First-principles data

| Crystal | Space group | Functional | E_mix (ref. CuInS2 and CuInTe2, both I-42d) [meV per atom] |
|---|---|---|---|
| In2Cu2TeS3 | C2 | hybrid DFT (HSE06) | 29.09 |